Relaxed structures from a DFT study of these cases:
- an O vacancy with 2 N in place of 2 O beside it near the interface of amorphous Al2O3 on monolayer MoS2
- an O vacancy near the interface of amorphous Al2O3 on monolayer MoS2

They can include metastable forms and reference structures, such as a clean host or a free molecule. Learned potentials proposed many of the starting structures, and made any amorphous part.

A periodic cell (Al60H8Mo16N2O91S32, charge +2), relaxed in r2SCAN+rVV10:
209
Lattice="12.6898 0 0 0 10.9897 0 0 0 19.6064" pbc="T T T"
S 3.55 1.673 1.534
S 6.718 1.673 1.532
S 9.884 1.672 1.535
S 1.953 4.425 1.544
S 5.132 4.42 1.531
S 8.297 4.422 1.529
S 11.479 4.423 1.521
S 0.373 7.171 1.515
S 3.552 7.163 1.531
S 6.712 7.17 1.536
S 9.873 7.178 1.532
S 5.134 9.911 1.543
S 8.296 9.914 1.54
S 11.444 9.913 1.549
S 0.348 1.683 1.595
S 1.972 9.907 1.553
Mo 1.963 0.761 3.094
Mo 5.133 0.758 3.091
Mo 8.297 0.759 3.094
Mo 11.46 0.751 3.105
Mo 0.364 3.526 3.116
Mo 3.547 3.506 3.093
Mo 6.717 3.504 3.091
Mo 9.891 3.515 3.084
Mo 5.131 6.247 3.092
Mo 8.294 6.25 3.087
Mo 1.957 6.259 3.087
Mo 11.475 6.258 3.068
Mo 0.355 8.992 3.083
Mo 3.555 8.986 3.095
Mo 6.718 8.997 3.099
Mo 9.875 9.001 3.104
S 3.551 1.668 4.638
S 9.884 1.688 4.637
S 1.963 4.439 4.648
S 5.135 4.415 4.648
S 8.303 4.42 4.646
S 11.464 4.454 4.627
S 0.365 7.164 4.633
S 9.886 7.16 4.642
S 1.946 9.898 4.616
S 0.369 1.676 4.657
S 6.716 1.675 4.653
S 3.546 7.16 4.653
S 6.712 7.162 4.651
S 5.131 9.916 4.654
S 8.295 9.921 4.662
S 11.471 9.907 4.656
H 1.807 10.347 6.791
H 8.759 6.797 6.867
O 11.432 3.361 7.163
H 3.226 2.258 7.324
O 2.271 2.585 7.391
H 9.43 0.164 7.514
O 0.376 8.65 7.591
O 2.21 10.765 7.574
O 9.364 1.137 7.663
O 4.824 2.112 7.72
O 8.39 7.088 7.713
O 12.286 0.588 7.835
O 10.226 9.543 7.825
Al 10.997 1.875 7.892
O 6.785 4.561 7.891
O 4.028 4.927 7.943
N 1.045 5.405 7.853
Al 1.233 1.3 8.235
Al 2.393 4.224 8.196
Al 11.924 9.793 8.207
Al 5.368 3.682 8.316
Al 12.333 4.308 8.295
Al 1.032 7.192 8.278
O 2.865 7.754 8.256
O 4.827 9.954 8.45
O 5.725 7.193 8.533
Al 7.164 6.055 8.575
Al 9.234 8.416 8.641
Al 3.02 9.508 8.573
Al 5.335 0.732 8.652
Al 4.079 6.531 8.68
O 6.974 1.059 9.162
O 0.417 2.828 9.176
Al 5.929 8.776 9.3
Al 8.742 1.507 9.406
O 7.688 9.055 9.526
O 10.479 2.252 9.563
O 2.118 1.113 9.745
O 11.583 4.778 9.84
O 2.748 3.898 9.933
O 0.372 7.282 9.95
N 10.127 7.373 9.862
O 12.178 9.877 10.027
O 5.373 3.571 10.139
O 9.479 0.068 10.264
O 7.61 6.12 10.3
O 2.467 9.619 10.268
O 4.785 0.86 10.362
O 3.829 6.311 10.444
Al 1.706 2.654 10.54
O 8.013 2.583 10.67
Al 11.671 3.048 10.668
Al 11.629 6.356 10.692
Al 6.23 2.019 10.804
Al 11.149 0.023 10.926
Al 3.187 0.324 10.939
O 5.119 8.652 10.884
Al 0.69 8.771 10.902
Al 4.043 4.559 11.033
Al 8.327 9.993 10.996
O 12.271 1.285 11.341
Al 8.96 7.045 11.357
Al 3.577 7.742 11.54
O 0.546 3.321 11.753
Al 6.84 5.552 11.776
O 9.275 8.752 11.823
O 7.033 10.861 11.795
O 2.565 1.734 12.063
Al 8.821 3.105 12.104
O 10.546 3.465 12.07
O 10.297 6.161 12.057
O 1.879 7.975 12.098
Al 5.623 9.881 12.098
O 12.64 5.739 12.217
O 5.297 4.976 12.328
O 12.154 8.418 12.313
O 3.944 10.412 12.384
O 2.904 4.37 12.515
O 5.953 2.204 12.615
O 10.634 10.698 12.611
O 7.68 4.285 12.723
O 7.755 6.758 12.72
Al 0.655 1.654 12.791
Al 1.043 4.482 13.047
Al 10.956 4.908 13.086
Al 0.589 7.167 13.122
O 8.787 1.718 13.179
O 4.098 7.18 13.186
Al 10.681 9.022 13.19
O 6.217 8.916 13.412
O 1.344 0.057 13.605
Al 3.173 2.716 13.603
Al 10.307 1.016 13.715
Al 7.103 1.302 13.738
Al 6.049 3.831 13.742
Al 3.083 10.77 13.841
Al 3.51 5.599 13.87
O 11.977 1.572 14.061
O 1.447 2.885 14.079
Al 8.093 5.73 14.132
O 1.678 5.883 14.075
O 12.202 4.393 14.294
O 9.627 4.812 14.312
Al 4.902 8.215 14.365
O 4.277 3.904 14.493
O 9.47 8.577 14.531
O 3.707 1.25 14.59
O 12.225 7.184 14.637
O 6.527 5.288 14.805
O 6.967 10.909 14.832
O 6.86 2.654 14.867
Al 7.474 9.123 14.875
O 3.628 9.438 14.897
O 11.693 9.749 14.866
Al 0.252 10.972 15.003
O 9.777 0.458 15.25
Al 12.572 2.851 15.36
O 3.832 6.1 15.62
Al 0.026 5.67 15.668
O 6.031 8.273 15.688
O 8.396 6.578 15.768
Al 10.026 7.186 15.871
Al 9.873 4.378 16.048
Al 12.569 8.383 15.973
O 1.169 9.642 16.074
Al 10.06 9.846 16.081
O 0.52 1.297 16.198
O 10.791 2.859 16.227
Al 4.092 1.418 16.342
Al 4.267 4.456 16.382
O 10.975 5.729 16.377
O 0.64 4.138 16.481
Al 2.88 9.541 16.501
O 8.275 9.643 16.483
Al 6.979 2.784 16.641
Al 7.024 5.524 16.627
O 1.007 6.99 16.635
Al 7.079 0.04 16.714
Al 9.85 1.438 16.714
O 3.301 2.934 16.711
O 8.296 4.156 16.8
O 10.935 8.384 16.785
O 5.731 1.314 16.879
Al 2.728 6.675 16.93
O 5.83 4.113 17.033
O 3.019 0.199 17.168
O 8.154 1.473 17.175
Al 5.586 8.108 17.367
O 3.644 8.187 17.36
O 10.593 0.036 17.501
Al 1.971 3.758 17.528
Al 1.372 0.796 17.637
O 2.976 5.162 17.773
O 6.3 6.636 17.785
O 6.005 9.823 17.828
H 11.368 10.871 18.079
O 1.522 2.366 18.543
H 5.498 10.287 18.505
O 0.352 10.784 18.59
H 0.637 10.124 19.225
H 0.973 2.373 19.351

A periodic cell (Al60H8Mo16N2O91S32, charge +4, net moment 2 μB), relaxed in r2SCAN+rVV10:
209
Lattice="12.6898 0 0 0 10.9897 0 0 0 19.6064" pbc="T T T"
S 3.539 1.74 1.53
S 6.704 1.736 1.527
S 9.872 1.733 1.527
S 1.943 4.49 1.543
S 5.116 4.484 1.526
S 8.283 4.484 1.52
S 11.468 4.484 1.513
S 0.365 7.237 1.508
S 3.54 7.231 1.526
S 6.697 7.234 1.533
S 9.862 7.241 1.522
S 1.962 9.973 1.547
S 5.119 9.976 1.542
S 8.284 9.976 1.536
S 11.434 9.976 1.542
S 0.337 1.749 1.588
Mo 1.951 0.829 3.086
Mo 5.121 0.825 3.086
Mo 8.285 0.821 3.086
Mo 11.449 0.816 3.095
Mo 0.349 3.588 3.109
Mo 3.535 3.571 3.089
Mo 6.702 3.569 3.081
Mo 9.879 3.577 3.073
Mo 1.947 6.326 3.079
Mo 5.118 6.31 3.085
Mo 8.281 6.311 3.075
Mo 11.462 6.322 3.054
Mo 0.344 9.058 3.075
Mo 3.54 9.052 3.092
Mo 6.704 9.061 3.094
Mo 9.866 9.063 3.095
S 0.356 1.741 4.646
S 3.539 1.734 4.629
S 6.704 1.741 4.642
S 9.872 1.752 4.622
S 1.949 4.505 4.647
S 5.123 4.479 4.64
S 8.29 4.483 4.632
S 11.449 4.517 4.611
S 0.353 7.229 4.62
S 3.534 7.224 4.645
S 6.701 7.224 4.641
S 9.876 7.221 4.627
S 1.932 9.966 4.607
S 5.119 9.982 4.647
S 11.459 9.97 4.645
S 8.285 9.982 4.651
H 1.875 10.405 6.728
H 8.734 6.734 6.814
O 11.453 3.342 7.123
H 3.191 2.2 7.297
O 2.241 2.539 7.389
H 9.369 0.172 7.466
O 9.333 1.137 7.65
O 0.357 8.65 7.555
O 2.201 10.76 7.576
O 4.808 2.074 7.708
O 8.465 6.974 7.713
O 12.258 0.581 7.833
O 10.226 9.514 7.76
Al 10.966 1.861 7.856
O 6.775 4.516 7.852
O 4.002 4.882 7.911
N 1.022 5.375 7.926
Al 2.419 4.128 8.211
O 2.858 7.723 8.243
Al 11.905 9.79 8.194
Al 1.203 1.26 8.255
Al 5.366 3.641 8.283
Al 12.25 4.24 8.346
Al 1.04 7.247 8.264
O 4.806 9.93 8.447
Al 7.171 6.001 8.542
O 5.73 7.147 8.497
Al 9.197 8.411 8.55
Al 4.089 6.487 8.646
Al 3.015 9.499 8.554
Al 5.334 0.706 8.654
O 6.973 1.036 9.187
O 0.392 2.814 9.198
Al 5.901 8.741 9.259
O 7.646 9.074 9.339
Al 8.743 1.536 9.404
O 10.436 2.342 9.497
O 2.079 1.086 9.772
O 2.712 3.874 9.939
O 11.571 4.823 9.854
O 0.378 7.259 9.914
N 10.043 7.635 10.008
O 12.211 9.845 10.011
O 5.356 3.556 10.113
O 2.454 9.61 10.241
O 9.503 0.102 10.266
O 7.601 6.028 10.28
O 4.77 0.869 10.351
O 3.852 6.243 10.404
Al 1.688 2.62 10.568
O 7.991 2.577 10.682
Al 11.619 2.994 10.694
Al 6.209 2.022 10.791
Al 11.662 6.384 10.752
Al 8.316 9.948 10.792
O 5.141 8.565 10.874
Al 0.77 8.762 10.866
Al 3.198 0.299 10.952
Al 4.034 4.511 11.025
Al 11.129 10.844 10.996
O 9.476 8.582 11.223
Al 8.921 6.867 11.316
O 12.141 1.221 11.403
Al 3.638 7.649 11.523
O 0.501 3.255 11.764
Al 6.81 5.502 11.77
O 7.08 10.605 11.797
O 10.321 6.128 12.029
O 1.951 7.907 12.035
O 2.549 1.699 12.076
Al 8.791 3.056 12.134
O 10.507 3.446 12.077
O 0.002 5.736 12.206
Al 5.639 9.722 12.167
O 5.282 4.912 12.325
O 12.278 8.409 12.297
O 3.974 10.369 12.384
O 2.884 4.323 12.504
O 5.982 2.151 12.614
O 7.67 4.271 12.737
O 7.756 6.751 12.674
O 10.573 10.476 12.668
Al 0.622 1.597 12.809
Al 1.024 4.434 13.044
Al 10.921 4.872 13.093
Al 0.7 7.137 13.104
O 8.786 1.647 13.186
O 4.102 7.095 13.155
O 6.121 8.775 13.537
Al 11.063 8.957 13.485
O 1.373 0.023 13.65
Al 3.153 2.673 13.628
Al 10.302 0.894 13.702
Al 7.098 1.299 13.786
Al 6.056 3.834 13.757
Al 3.502 5.548 13.844
Al 3.123 10.707 13.861
O 11.965 1.506 14.087
O 1.423 2.852 14.082
O 1.686 5.822 14.107
Al 8.081 5.777 14.149
O 12.19 4.388 14.272
O 9.601 4.835 14.312
O 4.253 3.922 14.509
Al 4.797 7.993 14.523
O 9.681 8.439 14.517
O 3.723 1.216 14.607
O 12.335 7.282 14.609
O 6.509 5.322 14.8
O 6.86 2.669 14.883
Al 7.272 9.137 14.948
O 3.563 9.35 14.934
O 6.877 10.913 14.867
O 11.794 9.78 14.953
Al 0.332 0.017 15.087
O 9.777 0.408 15.264
Al 12.561 2.852 15.367
Al 0.066 5.689 15.629
O 3.907 6.252 15.561
O 8.367 6.617 15.786
O 5.937 8.298 15.823
Al 10.018 7.2 15.883
Al 9.886 4.389 16.042
Al 12.621 8.389 16.061
Al 10.052 9.827 16.135
O 0.556 1.345 16.241
O 10.794 2.862 16.211
O 1.181 9.687 16.239
O 11.001 5.753 16.315
Al 4.114 1.425 16.364
Al 4.286 4.484 16.377
O 8.256 9.612 16.437
O 0.644 4.156 16.456
O 1.036 6.993 16.645
Al 2.912 9.563 16.574
Al 9.864 1.435 16.701
Al 6.994 2.806 16.662
O 3.324 2.943 16.695
Al 7.035 5.555 16.663
Al 7.078 0.058 16.76
O 8.31 4.181 16.805
O 10.96 8.38 16.824
O 5.749 1.341 16.919
Al 2.766 6.725 16.917
O 5.845 4.144 17.031
O 3.052 0.226 17.217
O 8.172 1.48 17.167
O 10.585 0.039 17.522
Al 1.985 3.768 17.486
Al 5.593 8.128 17.512
O 3.651 8.209 17.459
Al 1.397 0.819 17.687
O 3.019 5.175 17.667
O 6.322 6.642 17.858
O 6.062 9.852 17.928
H 11.364 10.914 18.107
O 1.552 2.414 18.554
H 5.589 10.328 18.623
O 0.34 10.899 18.699
H 0.544 10.039 19.07
H 0.991 2.445 19.352

A periodic cell (Al60H8Mo16N2O91S32, charge +3, net moment 3 μB), relaxed in r2SCAN+rVV10:
209
Lattice="12.6898 0 0 0 10.9897 0 0 0 19.6064" pbc="T T T"
S 3.508 1.672 1.512
S 6.674 1.67 1.507
S 9.843 1.667 1.508
S 1.913 4.422 1.526
S 5.086 4.417 1.506
S 8.253 4.418 1.5
S 11.438 4.418 1.494
S 0.335 7.172 1.49
S 3.509 7.166 1.507
S 6.667 7.167 1.511
S 9.833 7.176 1.502
S 1.933 9.908 1.529
S 5.087 9.909 1.521
S 8.255 9.911 1.514
S 11.41 9.913 1.521
S 0.309 1.681 1.572
Mo 11.432 6.257 3.036
Mo 11.419 0.75 3.078
Mo 1.922 0.759 3.07
Mo 5.091 0.757 3.067
Mo 8.256 0.755 3.065
Mo 0.319 3.522 3.091
Mo 3.506 3.504 3.071
Mo 6.673 3.502 3.062
Mo 9.848 3.511 3.053
Mo 5.088 6.244 3.064
Mo 8.251 6.246 3.055
Mo 1.917 6.259 3.059
Mo 0.317 8.995 3.056
Mo 3.509 8.987 3.074
Mo 6.675 8.994 3.071
Mo 9.837 8.999 3.073
S 0.328 1.676 4.629
S 3.512 1.666 4.612
S 6.675 1.674 4.622
S 9.841 1.686 4.605
S 1.92 4.439 4.628
S 5.093 4.414 4.621
S 8.259 4.418 4.613
S 11.418 4.451 4.592
S 0.323 7.164 4.602
S 3.505 7.157 4.625
S 6.67 7.158 4.62
S 9.845 7.157 4.606
S 1.903 9.899 4.595
S 5.091 9.915 4.627
S 8.256 9.916 4.628
S 11.43 9.905 4.627
H 8.723 6.817 6.846
H 1.784 10.29 6.823
O 11.457 3.336 7.134
H 3.268 2.235 7.3
O 2.305 2.557 7.372
H 9.437 0.146 7.532
O 0.356 8.654 7.553
O 2.222 10.732 7.573
O 9.375 1.124 7.665
O 4.833 2.11 7.72
O 8.377 7.1 7.704
O 12.304 0.579 7.831
O 10.223 9.55 7.83
Al 11.005 1.849 7.877
O 6.795 4.569 7.892
N 1.049 5.394 7.932
O 4.026 4.917 7.952
Al 1.26 1.273 8.232
Al 2.447 4.138 8.237
O 2.87 7.75 8.244
Al 11.917 9.794 8.21
Al 5.396 3.673 8.328
Al 12.294 4.232 8.331
Al 1.055 7.269 8.29
O 5.732 7.193 8.545
O 4.86 9.95 8.455
Al 7.177 6.06 8.587
Al 9.249 8.4 8.642
Al 3.07 9.511 8.585
Al 5.359 0.734 8.66
Al 4.096 6.526 8.693
O 0.476 2.825 9.146
O 6.993 1.075 9.16
Al 5.96 8.773 9.32
Al 8.762 1.514 9.416
O 10.507 2.277 9.541
O 7.716 9.054 9.542
O 2.142 1.1 9.744
N 10.167 7.346 9.833
O 11.626 4.755 9.862
O 0.403 7.262 9.939
O 2.749 3.895 9.962
O 12.199 9.863 10.025
O 5.378 3.561 10.144
O 9.507 0.084 10.282
O 7.634 6.134 10.305
O 2.494 9.604 10.269
O 4.799 0.858 10.364
O 3.824 6.31 10.448
Al 1.718 2.627 10.563
O 8.032 2.583 10.683
Al 11.671 3.031 10.712
Al 11.633 6.345 10.704
Al 6.25 2.006 10.824
Al 11.173 0.001 10.947
O 5.134 8.648 10.895
Al 0.702 8.761 10.918
Al 3.208 0.315 10.95
Al 8.349 10.002 11.016
Al 4.067 4.561 11.055
O 12.291 1.281 11.333
Al 8.989 7.081 11.365
Al 3.591 7.744 11.555
O 0.556 3.315 11.758
Al 6.872 5.566 11.788
O 7.032 10.873 11.778
O 9.273 8.779 11.871
O 2.572 1.726 12.068
Al 8.824 3.103 12.127
O 10.551 3.46 12.091
O 10.31 6.159 12.056
O 1.887 7.973 12.105
Al 5.64 9.879 12.111
O 12.658 5.739 12.215
O 5.323 4.988 12.326
O 12.155 8.409 12.306
O 3.956 10.408 12.394
O 2.923 4.367 12.524
O 5.965 2.21 12.63
O 10.673 10.702 12.633
O 7.693 4.291 12.739
O 7.782 6.768 12.731
Al 0.669 1.65 12.81
Al 1.054 4.482 13.054
Al 10.958 4.913 13.103
Al 0.598 7.165 13.131
O 8.793 1.712 13.196
O 4.109 7.181 13.198
Al 10.668 9.016 13.191
O 6.229 8.923 13.43
O 1.357 0.055 13.626
Al 3.19 2.721 13.616
Al 10.317 1.016 13.73
Al 7.109 1.314 13.766
Al 6.065 3.847 13.755
Al 3.516 5.604 13.888
Al 3.098 10.771 13.855
O 11.988 1.578 14.068
O 1.46 2.887 14.082
O 1.689 5.883 14.08
Al 8.105 5.749 14.152
O 12.213 4.4 14.299
O 9.635 4.825 14.327
Al 4.915 8.215 14.381
O 4.292 3.916 14.503
O 3.723 1.253 14.599
O 12.245 7.192 14.644
O 9.491 8.581 14.566
O 6.538 5.303 14.819
O 6.869 2.669 14.885
Al 7.488 9.13 14.897
O 3.625 9.432 14.909
O 11.717 9.751 14.888
O 6.979 10.916 14.851
Al 0.258 10.986 15.021
O 9.795 0.461 15.268
Al 12.579 2.862 15.37
O 3.841 6.108 15.636
Al 0.037 5.679 15.678
O 6.042 8.277 15.705
O 8.405 6.587 15.793
Al 10.033 7.2 15.903
Al 12.58 8.392 15.978
Al 9.882 4.391 16.064
Al 10.076 9.853 16.102
O 0.533 1.312 16.205
O 10.801 2.87 16.233
O 1.167 9.668 16.155
Al 4.107 1.426 16.353
Al 4.279 4.463 16.396
O 10.988 5.742 16.389
O 0.649 4.147 16.486
Al 2.897 9.545 16.52
O 8.289 9.653 16.506
Al 7.035 5.535 16.646
O 1.022 7.002 16.644
Al 7.093 0.05 16.732
Al 9.858 1.452 16.724
Al 6.99 2.796 16.66
O 3.313 2.941 16.717
O 8.307 4.167 16.82
O 10.957 8.394 16.813
O 5.743 1.324 16.896
Al 2.74 6.68 16.948
O 5.841 4.126 17.051
O 3.039 0.205 17.182
O 8.166 1.484 17.191
Al 5.599 8.118 17.385
O 3.658 8.192 17.382
O 10.605 0.058 17.524
Al 1.979 3.758 17.531
Al 1.38 0.782 17.638
O 2.981 5.164 17.789
O 6.316 6.649 17.811
O 6.014 9.837 17.844
H 11.385 10.932 18.102
O 1.523 2.36 18.54
H 5.469 10.317 18.478
O 0.381 10.842 18.697
H 0.505 9.908 18.871
H 0.958 2.374 19.335

A periodic cell (Al60H8Mo16N2O91S32, charge +1, net moment 1 μB), relaxed in r2SCAN+rVV10:
209
Lattice="12.6898 0 0 0 10.9897 0 0 0 19.6064" pbc="T T T"
S 3.582 1.632 1.52
S 6.75 1.633 1.524
S 9.915 1.634 1.525
S 1.985 4.393 1.53
S 5.166 4.382 1.518
S 8.331 4.383 1.52
S 11.508 4.386 1.515
S 0.401 7.133 1.508
S 3.582 7.126 1.521
S 6.745 7.131 1.53
S 9.905 7.138 1.526
S 2 9.87 1.54
S 5.164 9.871 1.537
S 8.327 9.874 1.533
S 11.473 9.874 1.541
S 0.381 1.65 1.58
Mo 1.994 0.725 3.084
Mo 5.164 0.72 3.083
Mo 8.33 0.719 3.087
Mo 11.492 0.717 3.094
Mo 0.398 3.489 3.103
Mo 3.579 3.466 3.075
Mo 6.749 3.465 3.082
Mo 9.923 3.475 3.077
Mo 1.988 6.222 3.078
Mo 5.161 6.207 3.083
Mo 8.327 6.209 3.082
Mo 11.506 6.219 3.064
Mo 3.582 8.948 3.087
Mo 0.386 8.955 3.075
Mo 6.748 8.958 3.094
Mo 9.907 8.962 3.099
S 0.401 1.642 4.649
S 3.58 1.633 4.631
S 6.747 1.637 4.646
S 9.918 1.648 4.635
S 1.999 4.396 4.64
S 5.161 4.373 4.639
S 8.336 4.378 4.643
S 11.499 4.412 4.63
S 0.397 7.128 4.631
S 3.575 7.121 4.646
S 6.739 7.121 4.644
S 9.918 7.121 4.641
S 1.975 9.864 4.613
S 5.159 9.879 4.648
S 11.503 9.872 4.649
S 8.326 9.882 4.658
H 8.697 6.852 6.831
H 1.729 10.227 6.884
H 3.247 2.246 7.323
O 11.373 3.326 7.273
O 2.289 2.545 7.415
H 9.428 0.183 7.549
O 0.326 8.608 7.599
O 2.207 10.694 7.595
O 9.379 1.159 7.712
O 4.852 2.137 7.726
O 8.332 7.139 7.68
O 12.324 0.54 7.822
O 10.193 9.565 7.816
O 6.779 4.592 7.851
O 4.012 4.932 7.947
N 1.039 5.371 7.884
Al 11.045 1.808 7.955
Al 2.381 4.207 8.207
O 2.829 7.759 8.206
Al 11.894 9.767 8.194
Al 1.273 1.247 8.258
Al 5.368 3.721 8.301
Al 12.362 4.264 8.329
Al 0.991 7.146 8.279
O 4.887 9.971 8.418
Al 7.131 6.087 8.546
O 5.682 7.207 8.522
Al 9.211 8.426 8.633
Al 3.106 9.485 8.561
Al 5.345 0.749 8.651
Al 4.033 6.545 8.664
O 6.97 1.068 9.18
O 0.461 2.761 9.196
Al 5.942 8.778 9.308
Al 8.714 1.435 9.431
O 7.684 9.046 9.541
O 10.641 1.944 9.728
O 2.143 1.018 9.779
N 10.096 7.32 9.803
O 2.782 3.838 9.932
O 11.546 4.638 9.868
O 0.23 7.237 9.935
O 12.09 9.903 10.027
O 5.413 3.673 10.141
O 7.578 6.146 10.271
O 2.796 9.529 10.303
O 9.39 10.981 10.253
O 4.8 0.939 10.351
O 3.729 6.384 10.423
Al 1.75 2.587 10.562
O 8.056 2.599 10.646
Al 11.524 6.237 10.642
Al 11.756 2.991 10.73
Al 11.097 0.211 10.83
Al 6.218 2.096 10.782
O 5.214 8.647 10.904
Al 3.273 0.289 10.96
Al 4.011 4.631 11.006
Al 0.355 8.684 10.95
Al 8.276 9.961 11.05
Al 8.94 7.06 11.333
O 12.417 1.23 11.394
Al 3.435 7.96 11.423
Al 6.806 5.588 11.748
O 0.592 3.323 11.763
O 9.204 8.747 11.889
O 7.021 10.832 11.918
O 10.2 6.02 11.965
O 1.691 8.065 12.049
O 2.608 1.725 12.087
Al 8.818 3.124 12.11
O 10.577 3.372 12.123
O 12.563 5.718 12.231
Al 5.656 9.776 12.198
O 5.247 5.072 12.344
O 11.955 8.348 12.344
O 4.003 10.411 12.43
O 2.892 4.391 12.485
O 5.936 2.255 12.59
O 10.601 10.782 12.552
O 7.642 4.299 12.687
O 7.742 6.763 12.696
Al 0.716 1.637 12.839
Al 1.043 4.494 13.051
Al 10.951 4.884 13.076
Al 0.504 7.165 13.127
O 3.973 7.324 13.075
Al 10.544 9.103 13.148
O 8.752 1.751 13.196
O 6.197 8.805 13.512
Al 3.194 2.744 13.6
O 1.39 0.079 13.68
Al 10.307 1.072 13.698
Al 7.065 1.291 13.71
Al 6.048 3.862 13.726
Al 3.517 5.688 13.723
Al 3.129 10.783 13.88
O 1.675 5.926 14.023
O 11.997 1.581 14.083
O 1.471 2.911 14.094
Al 8.085 5.762 14.11
O 12.197 4.402 14.312
O 9.611 4.823 14.298
O 4.258 3.986 14.473
Al 4.825 8.093 14.456
O 3.753 1.286 14.595
O 9.456 8.625 14.561
O 12.183 7.183 14.662
O 6.526 5.318 14.791
O 6.915 10.923 14.848
O 6.814 2.662 14.851
Al 7.408 9.13 14.927
O 3.613 9.445 14.944
O 11.695 9.784 14.871
Al 0.254 0.011 15.042
O 9.771 0.483 15.228
Al 12.567 2.871 15.372
O 3.916 6.319 15.467
Al 12.678 5.689 15.694
O 8.391 6.613 15.747
O 5.986 8.317 15.77
Al 10.029 7.217 15.851
Al 9.856 4.397 16.04
Al 12.552 8.42 15.967
O 1.152 9.673 16.127
Al 10.046 9.868 16.064
O 0.52 1.341 16.227
O 10.778 2.882 16.219
Al 4.282 4.523 16.292
Al 4.105 1.453 16.351
O 10.947 5.745 16.391
O 0.627 4.168 16.493
Al 2.87 9.593 16.541
O 8.26 9.684 16.5
Al 6.964 2.816 16.623
Al 7.022 5.566 16.624
O 1.007 7.017 16.603
Al 7.066 0.073 16.731
Al 9.841 1.456 16.696
O 3.323 2.975 16.673
O 8.279 4.187 16.787
Al 2.746 6.765 16.81
O 10.925 8.408 16.787
O 5.733 1.354 16.911
O 5.818 4.161 16.995
O 3.017 0.255 17.184
O 8.151 1.511 17.157
Al 5.578 8.146 17.442
O 3.627 8.231 17.397
O 10.591 0.063 17.483
Al 2.006 3.805 17.478
O 3.026 5.228 17.577
Al 1.378 0.859 17.668
O 6.304 6.66 17.806
O 6.009 9.864 17.89
H 11.358 10.904 18.072
O 1.568 2.442 18.543
H 5.557 10.318 18.612
O 0.353 10.85 18.611
H 0.633 10.223 19.281
H 1.037 2.473 19.361
